Simulation summary

RPBE gives FeRu (P4/mmm) (remark: doubtful) a density of states within about 0.2 eV of the Fermi level of 1.357 states/eV per atom and a mean Fermi velocity of 4.418 10⁵ m/s.

LDA predicts that the Ni2MnFe (110) surface (P4/mmm) (d_slab = 3.7 Å) has a density of states within about 0.2 eV of the Fermi level of 1.010 states/eV per atom, a spin polarisation near the Fermi level of -48.42 % and a largest spin moment on one atom of 3.902 μB.

PBE gives a (001)-oriented film of Y2Al3As2 (thickness t ≈ 14 Å (ordered-cell indices), Bi substitution at the outermost As sites) a density of states within about 0.2 eV of the Fermi level of 0.350 states/eV per atom.

PBEsol predicts that CrMo3C2N2 (P-6m2) has a density of states within about 0.2 eV of the Fermi level of 0.355 states/eV per atom.

PBEsol predicts that the Ta3CN2 (010) surface (Amm2) (d_slab = 18.3 Å) has a density of states within about 0.2 eV of the Fermi level of 0.348 states/eV per atom.

PBEsol predicts that the ZrTi2N3 (10-10) surface (P-3m1) (d_slab = 8.0 Å) has a density of states within about 0.2 eV of the Fermi level of 0.541 states/eV per atom.

LDA predicts that delta′-NbN (P6_3/mmc) has a density of states within about 0.2 eV of the Fermi level of 0.209 states/eV per atom and a mean Fermi velocity of 4.533 10⁵ m/s.

PW91 gives the AuCu3-type YSn3 (111) surface (Pm-3m) (d_slab = 13.4 Å) (remark: doubtful) a density of states within about 0.2 eV of the Fermi level of 0.548 states/eV per atom.

r2SCAN gives the (010) surface of Zr2Ti2CrN5 (Immm) (8.7 Å film) a density of states within about 0.2 eV of the Fermi level of 0.309 states/eV per atom, a spin polarisation near the Fermi level of -22.53 % and a largest spin moment on one atom of 3.308 μB.

PBE predicts that the CoNiSi4 (101) surface (P4/mmm) (d_slab = 6.2 Å) (remark: doubtful) has a density of states within about 0.2 eV of the Fermi level of 0.235 states/eV per atom.

r2SCAN predicts that the ZrSi2 (001) surface (Cmcm) (d_slab = 5.5 Å) has a density of states within about 0.2 eV of the Fermi level of 0.473 states/eV per atom.

PBEsol predicts that the (100) surface of ThBi2 (P4/nmm) (9.0 Å film) (remark: doubtful) has a density of states within about 0.2 eV of the Fermi level of 0.644 states/eV per atom.

WC predicts that Cs4NF (C2/m) (remark: doubtful) has a density of states within about 0.2 eV of the Fermi level of 0.423 states/eV per atom.

PBEsol gives the Fe3Co2 (001) surface (I4/mmm) (d_slab = 7.0 Å) a density of states within about 0.2 eV of the Fermi level of 1.295 states/eV per atom, a spin polarisation near the Fermi level of -73.55 % and a largest spin moment on one atom of 2.926 μB.

PBE gives a (110)-oriented film of RuNi (~9 Å slab cut parallel to {100} of the cubic parent structure, with Fe occupying the outermost Ru sites) a density of states within about 0.2 eV of the Fermi level of 1.298 states/eV per atom, a spin polarisation near the Fermi level of -30.93 % and a largest spin moment on one atom of 3.010 μB.

PBEsol predicts that the PdNi (10-10) surface (R-3m) (d_slab = 5.4 Å) has a density of states within about 0.2 eV of the Fermi level of 1.682 states/eV per atom, a spin polarisation near the Fermi level of -75.93 % and a largest spin moment on one atom of 0.962 μB.

PBE gives PdPt5Ge3 (Amm2) a density of states within about 0.2 eV of the Fermi level of 0.231 states/eV per atom.

LDA gives the PtCu (110) surface (P4mm) (d_slab = 7.7 Å) a density of states within about 0.2 eV of the Fermi level of 0.771 states/eV per atom.

r2SCAN+SOC gives SnPb2CGe2 (I-4m2) a density of states within about 0.2 eV of the Fermi level of 0.224 states/eV per atom.

LDA predicts that LiMg2Sn (Cm) has a density of states within about 0.2 eV of the Fermi level of 0.331 states/eV per atom and a mean Fermi velocity of 8.956 10⁵ m/s.

LDA gives the β-Sn (001) surface (I4_1/amd) (d_slab = 6.3 Å) (remark: doubtful) a density of states within about 0.2 eV of the Fermi level of 0.566 states/eV per atom.

r2SCAN gives the (100) surface of LaNiBP (P4/nmm) (8.1 Å film) a density of states within about 0.2 eV of the Fermi level of 0.371 states/eV per atom.

r2SCAN gives the L12 ScAl3 (111) surface (d_slab = 14.1 Å) a density of states within about 0.2 eV of the Fermi level of 0.371 states/eV per atom.

PBEsol gives a (110)-oriented film of CoSi2 (t ≈ 11 Å, outermost Si atoms replaced with Cu) a density of states within about 0.2 eV of the Fermi level of 0.559 states/eV per atom, a spin polarisation near the Fermi level of -3.84 % and a largest spin moment on one atom of 0.404 μB.